Computed values

- Zn3PdCu4 [Im-3m]: r²SCAN (remark: doubtful: the cell and its end members may not have kept one structure) PdCu–ZnCu mixing energy (Pm-3m endmembers as reference) -30.04 meV per atom
- ZnPdCu2 [P4/mmm]: HSE (remark: doubtful: the cell and its end members may not have kept one structure) PdCu–ZnCu mixing energy (Pm-3m endmembers as reference) -184.1 meV per atom